{"compound": "β-NiMn", "system": "cobalt-on-manganese substitution, 1 in 16", "method": "r2SCAN meta-GGA", "density of states within about 0.4 eV of the Fermi level [states/eV per atom]": 0.525, "spin polarisation near the Fermi level [%]": -40.88, "net spin moment of the cell [μB]": 73.96, "largest spin moment on one atom [μB]": 3.841}
{"compound": "monoclinic RuCo5Al6", "space_group": "C2/m", "system": "nickel-on-cobalt substitution (site 1 of 3), 1 in 15", "method": "r²SCAN+rVV10", "density of states within about 0.4 eV of the Fermi level [states/eV per atom]": 0.294}